Calculated properties

Within RPBE ΔSCF on r²SCAN+rVV10 geometries, a surface Pt atom (bonded to 9 Pt, and to F of the adsorbate; 0.1 Å above the adsorbate-free surface's top heavy atom; one of 2 alike) beside reacted F2 (split into 2 × F (on Pt)) on bare Pt(111) (coverage 0.94 per nm²) (remark: its lab check passed, but had no case like this; other products may be lower) is found to have a BE(Pt 4f7/2) relative to the Fermi edge with single-line experimental calibration of 71.45 eV and a Pt 4f7/2 chemical shift referenced to the substrate's own Pt 4f7/2 line of 0.39 eV.